According to DFT-r2SCAN, In2Al5P3As4 (R3m) (-4.5% uniaxial strain along [0001]) has an a-axis length of 4.082 Å, a lattice constant c of 66.20 Å, a density of 3.949 g/cc, an average distance from each atom to its closest neighbor of 2.405 Å, a minimum first-shell distance around Al of 2.312 Å and a maximum first-shell Al–neighbour separation r_max of 2.464 Å.
According to DFT-HSE06, InBi (#129) has a D(E) averaged from about 0.2 eV below to about 0.2 eV above EF of 0.213 states/eV per atom and a mean magnitude of the group velocity on the Fermi surface of 7.225 10⁵ m/s.
At the HISS level, V6Mo3MnCr2 (Cmmm) shows an atomic volume of 13 Å3/atom.
At the rVV10 level, GeSbS3 (#148) (remark: doubtful: the reference from which the result counts may be unsound) shows an E_form of -0.4 eV/atom.
At the AM05 level, In2Al2NP3 (P3m1) shows an atomic volume of 20 Å3/atom.
According to r²SCAN+D4, Rb3SeO4H (#215) has a computed min. direct gap of 3.592 eV.
According to DFT (LDA), Ta2RuAl3 (R-3m) has an atomic volume of 15 Å3/atom.
According to DFT-HSE06, SrHfO3 (#63) (remark: without LO-TO splitting) has a highest optical phonon frequency at Γ of 743 1/cm.
At the LAK level, ZnAlPSe (#160) (remark: doubtful: it includes the strain energy of another functional's geometry) shows an E_form of -0.8 eV/atom.
According to DFT-PBEsol, Zn6S5Te (Cm) has an atomic volume of 21 Å3/atom.
According to DFT-r2SCAN, Al2GeTe (#122) has an orientationally averaged effective hole mass (harmonic average) of 0.233 m₀.
According to DFT-HSE06, MgAg2ZrSe4 (I-42m) has an E_form of -0.9 eV/atom.
At the PET-OMAD-S (machine-learned potential) level, Y2CuGa3 (#8) shows an isotropic shear modulus μ (Hill approximation) of 53.30 GPa, a polycrystalline Young's modulus (Hill) of 130.1 GPa, a Voigt-Reuss-Hill Poisson ratio ν_VRH of 0.220, a polycrystalline longitudinal sound velocity of 4.744 km/s, a S-wave velocity of the polycrystalline material of 2.843 km/s and a Debye characteristic temperature from elastic data of 351.5 K.
According to SOGGA, NiAs-type AuSn (uniaxial strain ∥ [11-20]: +1%) has a D(E) averaged from about 0.2 eV below to about 0.2 eV above EF of 0.321 states/eV per atom and a mean magnitude of the group velocity on the Fermi surface of 11.26 10⁵ m/s.
At the PBE0 level, CsNCO (R3m) shows a computed energy band gap of 6.2 eV.
According to PET-OMat-S (machine-learned potential), Al5As4Sb (#119) has an atomic volume of 25 Å3/atom.
According to SCAN, PbCd2S3 (#44) has a computed min. direct gap of 2.161 eV.
According to MACE-MPA-0 (machine-learned potential), MnIrRhSn (#47) (fixed MnCoIrSn cell) has a minimum optical phonon frequency ω_min at the Γ point (imaginary modes negative) of 122.9 1/cm.
According to PET-MAD-S 1.6 (machine-learned potential), GaAl4As5 (#82) (remark: without LO-TO splitting) has a highest optical phonon frequency at Γ of 354 1/cm.
At the DFT-r2SCAN level, In5Al3P8 (#8) (fixed In5Al3As8 cell) (remark: without LO-TO splitting) shows a highest optical phonon frequency at Γ of 379 1/cm.
According to r²SCAN+D3(BJ)-ATM, NaRhTe2 (#166) (remark: without LO-TO splitting) has a highest optical phonon frequency at Γ of 201 1/cm.
According to DFT (LDA), CsCaCO3F (#187) has a me* of 0.51 m₀.
At the evGW0@r²SCAN level, KY2BiO6 (#146) (at 8 gigapascals) shows a computed energy band gap of 4.0 eV.
According to PET-MAD-S 1.6 (machine-learned potential), Mg2Zn3S3Se2 (#160) has an E_form of -1.2 eV/atom.